Crystal; System; Functional; Remark; Result
gas-phase ligand-exchange reaction SiF₄ + SiH₂I₂ → SiF₃I + SiH₂FI; -; transition-state theory with Eckart tunneling on PW6B95-D3(BJ)//ωB97X-D3(BJ); not checked against measurements; "common logarithm of the high-pressure limiting rate coefficient in cm³ molecule⁻¹ s⁻¹ at 100 °C -36.2; common logarithm of the high-pressure limiting rate coefficient in cm³ molecule⁻¹ s⁻¹ at 200 °C -31.5; common logarithm of the high-pressure limiting rate coefficient in cm³ molecule⁻¹ s⁻¹ at 300 °C -28.5; common logarithm of the high-pressure limiting rate coefficient in cm³ molecule⁻¹ s⁻¹ at 400 °C -26.3"
gas-phase protolysis Pt(MeCp)(CH3)2F + HF → Pt(MeCp)(CH3)F2 + CH4; -; transition-state theory with Eckart tunneling on PBE0-D3(BJ)//ωB97X-D3(BJ); "the same calculation in ωB97M-V missed its lab check on rates; part of the path wasn't followed, so the barrier may be higher"; "common logarithm of the high-pressure limiting rate coefficient in cm³ molecule⁻¹ s⁻¹ at 100 °C -33.4; common logarithm of the high-pressure limiting rate coefficient in cm³ molecule⁻¹ s⁻¹ at 200 °C -29.1; common logarithm of the high-pressure limiting rate coefficient in cm³ molecule⁻¹ s⁻¹ at 300 °C -26.3; common logarithm of the high-pressure limiting rate coefficient in cm³ molecule⁻¹ s⁻¹ at 400 °C -24.3"
gas-phase ligand exchange Ta((CH3)3CN)(N(CH3)2)3 + Al(CH3)3 → Ta((CH3)3CN)(N(CH3)2)2(CH3) + Al(N(CH3)2)(CH3)2; -; transition-state theory with Eckart tunneling on r²SCAN-D4//ωB97X-D3(BJ); "not checked against measurements; overstated, as the saddle lies below the reactants; the pair may be trapped as a complex"; "common logarithm of the high-pressure limiting rate coefficient in cm³ molecule⁻¹ s⁻¹ at 100 °C -15.6; common logarithm of the high-pressure limiting rate coefficient in cm³ molecule⁻¹ s⁻¹ at 200 °C -15.9; common logarithm of the high-pressure limiting rate coefficient in cm³ molecule⁻¹ s⁻¹ at 300 °C -16.1; common logarithm of the high-pressure limiting rate coefficient in cm³ molecule⁻¹ s⁻¹ at 400 °C -16.1"
the gas-phase abstraction Rh(EtCp)(chd) + F → Rh(cyclo[C(CHCH3)CHCHCHCH])(chd) + HF; chd: 1,3-cyclohexadiene; transition-state theory with Eckart tunneling on ωB97M-V//ωB97X-D3(BJ); "not checked against measurements; in ωB97M-V at 300 °C it's limited by collisions, so only an upper bound; overstated, as the saddle lies below the reactants"; "common logarithm of the high-pressure limiting rate coefficient in cm³ molecule⁻¹ s⁻¹ at 100 °C -9.3; common logarithm of the high-pressure limiting rate coefficient in cm³ molecule⁻¹ s⁻¹ at 200 °C -9.2; common logarithm of the high-pressure limiting rate coefficient in cm³ molecule⁻¹ s⁻¹ at 300 °C -9.2; common logarithm of the high-pressure limiting rate coefficient in cm³ molecule⁻¹ s⁻¹ at 400 °C -9.2"
reaction of GeH₂(OCH₃)₂ with CH₃OH to form GeH(OCH₃)₃ and H₂ in the gas phase; -; transition-state theory with Eckart tunneling on PBE0-D3(BJ)//ωB97X-D3(BJ); the same calculation in ωB97M-V missed its lab check on rates; "common logarithm of the high-pressure limiting rate coefficient in cm³ molecule⁻¹ s⁻¹ at 100 °C -32.6; common logarithm of the high-pressure limiting rate coefficient in cm³ molecule⁻¹ s⁻¹ at 200 °C -28.9; common logarithm of the high-pressure limiting rate coefficient in cm³ molecule⁻¹ s⁻¹ at 300 °C -26.4; common logarithm of the high-pressure limiting rate coefficient in cm³ molecule⁻¹ s⁻¹ at 400 °C -24.6"
gas-phase ligand-exchange reaction Al(CH₃)₂Cl + SiH₂I₂ → Al(CH₃)ClI + SiH₂ICH₃; -; transition-state theory with Eckart tunneling on r²SCAN-D4//ωB97X-D3(BJ); not checked against measurements; "common logarithm of the high-pressure limiting rate coefficient in cm³ molecule⁻¹ s⁻¹ at 100 °C -27.0; common logarithm of the high-pressure limiting rate coefficient in cm³ molecule⁻¹ s⁻¹ at 200 °C -24.6; common logarithm of the high-pressure limiting rate coefficient in cm³ molecule⁻¹ s⁻¹ at 300 °C -23.0; common logarithm of the high-pressure limiting rate coefficient in cm³ molecule⁻¹ s⁻¹ at 400 °C -21.9"
vapor-phase conversion of Rh(CH₂CHCH₂)(CO) into RhH(CH₂CHCH₂)F(CO) via HF oxidative addition; -; transition-state theory with Eckart tunneling on PW6B95-D3(BJ)//ωB97X-D3(BJ); "the same calculation in ωB97M-V missed its lab check on rates; may be far slower at low pressure"; "common logarithm of the high-pressure limiting rate coefficient in cm³ molecule⁻¹ s⁻¹ at 100 °C -19.3; common logarithm of the high-pressure limiting rate coefficient in cm³ molecule⁻¹ s⁻¹ at 200 °C -18.0; common logarithm of the high-pressure limiting rate coefficient in cm³ molecule⁻¹ s⁻¹ at 300 °C -17.1; common logarithm of the high-pressure limiting rate coefficient in cm³ molecule⁻¹ s⁻¹ at 400 °C -16.5"
gas-phase abstraction Si(CH3)3(N(CH3)2) + O → Si(CH2)(CH3)2(N(CH3)2) + OH; -; transition-state theory with Eckart tunneling on r²SCAN-D4//ωB97X-D3(BJ); -; "common logarithm of the high-pressure limiting rate coefficient in cm³ molecule⁻¹ s⁻¹ at 100 °C -9.3; common logarithm of the high-pressure limiting rate coefficient in cm³ molecule⁻¹ s⁻¹ at 200 °C -9.4; common logarithm of the high-pressure limiting rate coefficient in cm³ molecule⁻¹ s⁻¹ at 300 °C -9.7; common logarithm of the high-pressure limiting rate coefficient in cm³ molecule⁻¹ s⁻¹ at 400 °C -9.9"
gas-phase ligand exchange Rh(Me-amd)(CO)2 + Si2H6 → RhH(CO)2 + CH3NC(CH3)N(CH3)SiH2SiH3; Me-amd: N,N'-dimethylacetamidinate; transition-state theory with Eckart tunneling on PW6B95-D3(BJ)//ωB97X-D3(BJ); not checked against measurements; "common logarithm of the high-pressure limiting rate coefficient in cm³ molecule⁻¹ s⁻¹ at 100 °C -21.0; common logarithm of the high-pressure limiting rate coefficient in cm³ molecule⁻¹ s⁻¹ at 200 °C -19.8; common logarithm of the high-pressure limiting rate coefficient in cm³ molecule⁻¹ s⁻¹ at 300 °C -18.9; common logarithm of the high-pressure limiting rate coefficient in cm³ molecule⁻¹ s⁻¹ at 400 °C -18.3"
gas-phase oxidative addition Mo(EtCp)2 + H2 → MoH2(EtCp)2; -; transition-state theory with Eckart tunneling on PBE0-D3(BJ)//ωB97X-D3(BJ); "the same calculation in ωB97M-V missed its lab check on rates; needs a change of spin, so may be far slower; may be far slower at low pressure; a path in another spin may be far faster"; "log10(k∞/cm³ molecule⁻¹ s⁻¹) at 100 °C on the triplet surface -20.8; log10(k∞/cm³ molecule⁻¹ s⁻¹) at 200 °C on the triplet surface -18.7; log10(k∞/cm³ molecule⁻¹ s⁻¹) at 300 °C on the triplet surface -17.4; log10(k∞/cm³ molecule⁻¹ s⁻¹) at 400 °C on the triplet surface -16.5"
vapor-phase SiHCl insertion into a bond of GeCl₄ producing GeCl₃SiHCl₂; -; transition-state theory with Eckart tunneling on PW6B95-D3(BJ)//ωB97X-D3(BJ); "the same calculation in ωB97M-V missed its lab check on rates; may be far slower at low pressure"; "common logarithm of the high-pressure limiting rate coefficient in cm³ molecule⁻¹ s⁻¹ at 100 °C -13.5; common logarithm of the high-pressure limiting rate coefficient in cm³ molecule⁻¹ s⁻¹ at 200 °C -13.7; common logarithm of the high-pressure limiting rate coefficient in cm³ molecule⁻¹ s⁻¹ at 300 °C -13.7; common logarithm of the high-pressure limiting rate coefficient in cm³ molecule⁻¹ s⁻¹ at 400 °C -13.7"
the gas-phase protolysis SnCl2 + PH3 → Sn(PH2)Cl + HCl; -; transition-state theory with Eckart tunneling on PW6B95-D3(BJ)//ωB97X-D3(BJ); the same calculation in ωB97M-V missed its lab check on rates; "common logarithm of the high-pressure limiting rate coefficient in cm³ molecule⁻¹ s⁻¹ at 100 °C -24.8; common logarithm of the high-pressure limiting rate coefficient in cm³ molecule⁻¹ s⁻¹ at 200 °C -22.3; common logarithm of the high-pressure limiting rate coefficient in cm³ molecule⁻¹ s⁻¹ at 300 °C -20.7; common logarithm of the high-pressure limiting rate coefficient in cm³ molecule⁻¹ s⁻¹ at 400 °C -19.5"
reaction of WO₂ClI with HI to form WO₂I₂ and HCl in the gas phase; -; transition-state theory with Eckart tunneling on PBE0-D3(BJ)//ωB97X-D3(BJ); the same calculation in ωB97M-V missed its lab check on rates; "common logarithm of the high-pressure limiting rate coefficient in cm³ molecule⁻¹ s⁻¹ at 100 °C -20.9; common logarithm of the high-pressure limiting rate coefficient in cm³ molecule⁻¹ s⁻¹ at 200 °C -19.4; common logarithm of the high-pressure limiting rate coefficient in cm³ molecule⁻¹ s⁻¹ at 300 °C -18.4; common logarithm of the high-pressure limiting rate coefficient in cm³ molecule⁻¹ s⁻¹ at 400 °C -17.6"
the gas-phase ligand exchange Ti(C2H5)Cl3 + Zn(C2H5)2 → Ti(C2H5)2Cl2 + Zn(C2H5)Cl; -; transition-state theory with Eckart tunneling on ωB97M-V//ωB97X-D3(BJ); "not checked against measurements; a lower saddle may exist; overstated, as the saddle lies below the reactants"; "common logarithm of the high-pressure limiting rate coefficient in cm³ molecule⁻¹ s⁻¹ at 100 °C -17.6; common logarithm of the high-pressure limiting rate coefficient in cm³ molecule⁻¹ s⁻¹ at 200 °C -17.4; common logarithm of the high-pressure limiting rate coefficient in cm³ molecule⁻¹ s⁻¹ at 300 °C -17.3; common logarithm of the high-pressure limiting rate coefficient in cm³ molecule⁻¹ s⁻¹ at 400 °C -17.1"
gas-phase protolysis Pt(CH3)2Cp(OH) + H2O → Pt(CH3)Cp(OH)2 + CH4; -; transition-state theory with Eckart tunneling on PBE0-D3(BJ)//ωB97X-D3(BJ); "the same calculation in ωB97M-V missed its lab check on rates; part of the path wasn't followed, so the barrier may be higher"; "common logarithm of the high-pressure limiting rate coefficient in cm³ molecule⁻¹ s⁻¹ at 100 °C -36.4; common logarithm of the high-pressure limiting rate coefficient in cm³ molecule⁻¹ s⁻¹ at 200 °C -31.7; common logarithm of the high-pressure limiting rate coefficient in cm³ molecule⁻¹ s⁻¹ at 300 °C -28.6; common logarithm of the high-pressure limiting rate coefficient in cm³ molecule⁻¹ s⁻¹ at 400 °C -26.3"
gas-phase oxygen transfer Ir(EtCp)(CO) + N2O → IrO(EtCp)(CO) + N2; -; transition-state theory with Eckart tunneling on PBE0-D3(BJ)//ωB97X-D3(BJ); "the same calculation in ωB97M-V missed its lab check on rates; needs a change of spin, so may be far slower; another path, which needs no crossing of spins, may set the rate; overstated, as the saddle lies below the reactants; strong spin-orbit coupling is left out; a far lower saddle may exist"; "common logarithm of the limiting high-pressure second-order rate constant in cm³/(molecule·s) at 100 °C via the singlet pathway -13.3; common logarithm of the limiting high-pressure second-order rate constant in cm³/(molecule·s) at 200 °C via the singlet pathway -13.7; common logarithm of the limiting high-pressure second-order rate constant in cm³/(molecule·s) at 300 °C via the singlet pathway -13.9; common logarithm of the limiting high-pressure second-order rate constant in cm³/(molecule·s) at 400 °C via the singlet pathway -14.0"